First-principles data

an extra Rh atom in amorphous GeO2, charge 0, mean over cells' lowest sites by r2SCAN (remark: this method missed its lab check; a learned potential made the glass) → NN distance around Rh 1.96 Å
bare, unpassivated (-111) surface of the monoclinic polymorph of ZrO2, N atom (bonded to 2 N, and to Zr of the surface) of intact adsorbed benzotriazole, 0.75 nm⁻² coverage by r²SCAN ΔSCF on r²SCAN+rVV10 geometries (remark: its lab check passed, but had no case like this; less sure, as electrons probably drifted into a level that the hole pulls down) → N 1s BE (vs. E_vac of the adsorbate-free surface, one-point calibration to experiment) 406.85 eV
NiSi2 (Fm-3m), Co on Ni's site near Ni on Si's site by PBEsol (remark: not checked against measurements; the real crystal may never be dilute in its defects; probably only metastable against splitting into two defects) → ΔEf relative to substitutional Co on the Si sublattice -0.86 eV
acid dissociation [Mg(C3H2O4)(H2O)4] ⇌ [Mg(C3H2O4)(OH)(H2O)3]⁻ + H⁺ in water, ligand, in any protonation state: malonate by PBE0-D3(BJ)/SMD//B3LYP-D4 with no outer waters and a literature proton hydration energy (remark: the same calculation in ωB97M-V/SMD missed its lab check; the method's mean absolute error on like measurements is 4.1 log units) → acid dissociation constant (pKa) at 25 °C 16.7
α-Al2O3, yttrium substituting for aluminum complexed with an oxygen vacancy, net magnetization 0 μB (q = +2), 1 μB (q = +1), metastable geometry for q = +1 by HSE06 (remark: such values missed their lab check) → FWHM at 0 K of the luminescence from electron capture by a centre of charge +2 0.74 eV, emission FWHM at 0 K for hole capture in charge state +1 0.75 eV
Nb2N (P-31m), O migration by the interstitial mechanism, at the highest saddle for diffusion in three dimensions, O next to 4 Nb and 3 N by r2SCAN → partial charge on oxygen from Bader analysis -1.24 e, V_Bader(O) 8.8 Å³
isolated CO molecule on unsupported graphene with a V6 pore (one hexagon removed) terminated by 6 H atoms, one per edge atom, translocation transition state by r²SCAN+rVV10 → guest-induced pore widening (mean lateral shift of the nearest atoms away from the guest) 0.10 Å
CH2N* → CH2* + N* on η2-CuAl(001) (Al/Cu-terminated, axis convention b < c < a) by harmonic transition-state theory on rev-vdW-DF2 (remark: this method missed its lab check on barriers; a structure isn't fully relaxed; a lower minimum than the products' lies just after the saddle) → log10 of the reverse rate coefficient in s⁻¹ per surface site at 300 °C, for unit coverages of the reacting species -2.4
amorphous indium-gallium oxide (2:1 In:Ga), Ga atom (bonded to 5 O; 3.56 Å from the defect) at an O vacancy holding one H (charge +1; as H on metal; the missing O was bonded to 2 In and 1 Ga; nearest metals In at 1.9 Å, Ga at 2.0 Å, In at 2.5 Å, In at 3.4 Å and In at 3.4 Å) by r2SCAN (remark: such values missed their lab check; a learned potential made the glass) → gallium-71 quadrupolar coupling C_Q 13.8 MHz, η (EFG) 0.61
AlN (P63mc, No. 186), ordered alloy formed by replacing 1 out of every 8 Al atoms with Be, B4 parent lattice, cell formula Al7BeN8, cell symmetry P3m1, total charge 0, tensile axis [0001], uniaxial stress conditions by r2SCAN (remark: the cell distorts with no load, and only one orientation of that was followed) → volume strain εV in tension at ε = 1% 0.7 %, volume strain εV in tension at ε = 2.5% 1.7 %, volume strain εV in tension at ε = 5% 3.5 %, volume strain εV in tension at ε = 7.5% 5.4 %, volume strain εV in tension at ε = 10% 7.4 %, volume strain εV in tension at ε = 12.5% 9.5 %
reaction Ru(C6H6)(chd)* → Ru(cyclo[CH2CHCHCHCHCH])(C6H6)* + H* on Al-terminated RuAl(100) precovered with 22.3 Ru per nm², 1.61 nm² cell, chd: 1,3-cyclohexadiene by harmonic transition-state theory on optB88-vdW//rev-vdW-DF2 (remark: the same calculation in rev-vdW-DF2 missed its lab check on clean surfaces' barriers; the barrier may be far too high, as the path may not begin at the reactant's lowest pose; the saddle has no imaginary mode on a rigid slab; the program warned about an electronic state; the search may have missed a lower arrangement of the layer; DFT didn't follow the whole path; may be too fast, as any rise to the separated fragments isn't counted) → log₁₀ of the surface reaction probability per collision from the gas phase at 300 °C 0.0
gaseous BaH2, name: barium dihydride by binary-encounter-Bethe (BEB) theory on G0W0 levels//ωB97X-D3(BJ) (remark: not checked against measurements; too low, as an outer core shell is left out) → kiz (Maxwellian, Te = 2 eV) 2.5e-15 m³/s, kiz (Maxwellian, Te = 3 eV) 1.1e-14 m³/s, kiz (Maxwellian, Te = 5 eV) 3.9e-14 m³/s, kiz (Maxwellian, Te = 10 eV) 1.1e-13 m³/s
Li-doped ZnSe (F-43m, 3.4×10²⁰ cm⁻³, 1.56% of Zn sites substituted), regularly spaced neutral dopants, constrained to the pristine r2SCAN cell, no SO coupling by r2SCAN (remark: the same calculation in HSE06 missed its lab check) → absorption-edge blueshift 0.202 eV, optical m* for p-type carriers 0.708 mₑ, Drude plasma frequency 0.818 eV
fluorinated rutile SnO2(110), with 9.3 F per nm², reaction Sn(C2H5)4* → Sn vacancy + Sn(C2H5)4(g) at a top Sn atom (originally bonded to 5 O and 1 F), 1.29 nm² cell by RPBE//r²SCAN+rVV10 (remark: not checked against measurements; a state may be metastable; sensitive to the slab's thickness) → energy change on desorption of the etch product -0.36 eV
amorphous oxide with a metal composition of In:Ga:Zn = 5:1:3, O atom (bonded to 3 In and 1 Zn; 2.84 Å from the defect) at an O vacancy holding one H (charge +1; as H on metal; the missing O was bonded to 1 In, 1 Ga and 1 Zn; nearest metals Ga at 1.7 Å, Zn at 1.8 Å, In at 2.3 Å, Zn at 3.4 Å and In at 3.5 Å) by r2SCAN (remark: such values missed their lab check; a learned potential made the glass; the sign means little, as η is near 1) → ¹⁷O quadrupolar coupling constant C_Q -2.18 MHz, η (EFG) 0.93
zinc blende Al0.75Sc0.25N with Ca on 8.33% of the cation sites and Zr on 8.33% of the cation sites, stress-free, one quasi-random Al28Sc12Zr4Ca4N48 cell by HSE06 on r²SCAN+rVV10 geometries (remark: this method missed its lab check) → calculated VBM–CBM gap (counting any defect levels) 3.01 eV
InP (P63mc, No. 186), wurtzite by RPBE → a 4.248 Å, c 6.967 Å
bond-breaking step CH3CH2I* → C2H5* + iodine adatom on rhodium (111) with a preadsorbed CO density of 9.9 nm⁻², cell cross-section 1.01 nm^2 by r²SCAN+rVV10//rev-vdW-DF2 (remark: not checked against measurements; the slab's lower magnetic state isn't used) → ΔE of reaction with adsorbates at infinite separation -0.35 eV
amorphous-phase Nb2O5, reaction Nb-O + HCl → Nb-Cl + H-O of one molecule with one Nb-O bond, at a typical 1.9 Å bond making Nb–O–Nb angles of 106° and 131°, target Nb bonded to 6 O, leaving O to 3 Nb by PBE0-D3(BJ) on r²SCAN+rVV10 geometries (remark: the same calculation in r2SCAN+rVV10 missed its lab check on reaction energies; a learned potential made the glass; other bonds change too; the search is unsure in glasses with a metal; the molecule falls apart with no barrier; the attacked bond doesn't fully break; includes a lasting rearrangement of the glass) → net reaction energy E_rxn (reference: molecule in vacuum and empty glass matrix, negative values favorable) 0.41 eV
one Br atom on free-standing monolayer h-BN with a four-atom hole (one B and its three neighbours) by r²SCAN+rVV10 (remark: barely checked against measurements) → binding energy at the most stable site (relative to the free atom, positive if bound) 1.77 eV, E_ads(½ Br2) at the deepest site -0.62 eV, relative stability vs an adatom on the pristine sheet at the deepest site (negative = more stable) -1.25 eV
bond-breaking step HCOOH* → CHOH* + oxygen adatom on molybdenum (321) with a preadsorbed N(CH3)2 density of 3.6 nm⁻², cell cross-section 1.11 nm^2 by r²SCAN+rVV10//rev-vdW-DF2 (remark: not checked against measurements; an adsorbed state may be short-lived) → ΔE of reaction with adsorbates at infinite separation -0.97 eV
Si2N2O (Cmc21, No. 36), vanadium substituting for silicon, charge -2, spin 3/2, about C1 symmetry, nucleus: Si with 1 O at 1.64 Å and 3 N at 1.65 to 1.76 Å, 3.28 Å from the atom with the most spin by DD-PBE0 on HSE06 geometries → Voronoi spin population of the atom 0.011 electrons
bixbyite In2O3 (Ia-3, No. 206), chromium substituting for indium, charge +2, spin 1/2, on the In site with 6 O at a mean 2.19 Å, about C2 symmetry, nucleus: Cr with 6 O at 1.73 to 2.24 Å, part of the defect and with the most spin by HSE06 (remark: transition-metal guests' couplings missed their lab check; the orbital term is left out, and may be large) → ⁵³Cr principal hyperfine coupling constant (smallest in magnitude) -4.80 MHz, intermediate-magnitude principal HFCC Aii(⁵³Cr) 10.5 MHz, largest-magnitude principal value of the ⁵³Cr hyperfine tensor 81.2 MHz, core contribution to the hyperfine constant A_iso(⁵³Cr) 65.8 MHz
AlRh (Pm-3m, No. 221), tungsten substituting for aluminum, rich limits from the elemental reference phases or the onset of spontaneous vacancy formation, neglecting secondary compound phases by PBEsol on r²SCAN geometries (remark: not checked against measurements) → W impurity formation energy in the Rh-rich limit, referenced to bulk W 1.59 eV, W impurity formation energy in the Al-rich limit, referenced to bulk W 3.52 eV
gaseous PF3, name: phosphorus trifluoride by binary-encounter-Bethe (BEB) theory on G0W0 levels//ωB97X-D3(BJ) (remark: not checked against measurements) → electron ionization (EI) cross-section peak energy 108 eV
amorphous Ga-Zn oxide (Ga:Zn = 1:2), O atom (neighbours Zn at 1.85 Å (which has 3 O), Ga at 1.87 Å (4 O), Ga at 1.91 Å (4 O); 1.99 Å from the defect) at an O vacancy (charge +2; the missing O was bonded to 1 Ga and 2 Zn; nearest metals Zn at 1.8 Å, Ga at 1.9 Å, Zn at 2.2 Å, Ga at 3.1 Å and Zn at 3.4 Å), 1 eV broadening, energy scale calibrated to ZnO's measured peak by r²SCAN with half a core hole (remark: such values missed their lab check; a learned potential made the glass; includes a lasting rearrangement of the glass) → leading-edge position of the O K-edge XAS at σ_abs = 0.25 Mb 532.23 eV, spectral centroid Ec of the oxygen K-edge absorption in the range 528 to 548 eV 539.22 eV, energy of the 1st of 2 peaks in the oxygen K-edge X-ray absorption spectrum 533.7 eV, energy position of oxygen K-edge XANES peak 2 of 2 537.5 eV
amorphous HfO2 with 6.7 OH per nm², surface O atom (bonded to 2 Hf, and to C of the adsorbate; 2.2 Å below the adsorbate-free surface's top heavy atom) beside intact adsorbed CH2, coverage 0.84 per nm² by PBEsol ΔSCF on r²SCAN+rVV10 geometries (remark: its lab check passed, but had no case like this; one small patch, and a learned potential made the glass; at best metastable, as a reacted form is lower; a bond of the surface opens) → O 1s BE (vs. E_vac of the adsorbate-free surface, one-point calibration to experiment) 535.63 eV, O 1s binding energy shift relative to the substrate peak 1.12 eV
TaC–monoclinic HfO2–TaC junction with all three layers (001)-oriented, O atom (bonded to 2 Hf at 1.96 to 1.98 Å with an angle of 107°; 2.3 Å from the defect's centre; 3.4 Å into the monoclinic HfO2(001) from the electrode's outer plane) at an O vacancy (2.1 Å into the monoclinic HfO2(001) from the electrode's outer plane) in a stack by r²SCAN ΔSCF (remark: atoms' shifts narrowly missed their lab check; one small model of the interface; the stack has a lower, rebuilt form; atoms move off their sites; the oxide's binding energies are probably too high) → O 1s BE (vs. EF, calibrated to one measured line) 530.77 eV
Co (P63/mmc), (30-32) surface, unreconstructed, terrace ending in a close pair of planes, vicinal to (10-11), second lowest-energy edge termination in PBEsol, whose least coordinated atom is Co with 6 neighbours by r²SCAN+rVV10 on rescaled PBEsol geometries (remark: not checked against measurements; a single point with large forces left, so relaxing it would change the energy) → surface energy per unit area 3.02 J/m^2; vs lab value: Co (Fm-3m): mean surface energy 2.282 J/m² (high temperature, near melting point)
c-BN, silicon substituting for boron complexed with silicon substituting for boron, charge +1, spin 1/2, about C2v symmetry, nucleus: Si with 4 N at 1.70 to 1.73 Å, part of the defect and with the most spin, mean of 2 alike by HSE06 → Voronoi spin population of the atom 0.215 electrons, integrated s spin density inside the atomic PAW sphere 0.008 electrons, site-projected net spin of p character (PAW sphere) 0.059 electrons, d-orbital spin population in the atom's PAW sphere 0.051 electrons
RuSi (Pm-3m), Fe on Si's site by PBEsol on r²SCAN geometries (remark: not checked against measurements) → Fe impurity formation energy, referenced to bulk Fe and bulk Si 1.30 eV
sphalerite ZnSe, phosphorus substituting for selenium, ground-state structure at each charge state q by HSE06 (remark: a charge isn't stable at this strain; not checked against measurements) → Fermi level above EV at which the stable charge state changes between +1 and 0, for a hydrostatic volume change of +1.5% 0.476 eV, charge transition level ε(+1/0) relative to the VBM at +2% biaxial strain in the (001) plane, most favorable defect orientation 0.426 eV, Fermi level above EV at which the stable charge state changes between +1 and 0, for the lowest-energy defect orientation at +1% strain under uniaxial stress along [110] 0.382 eV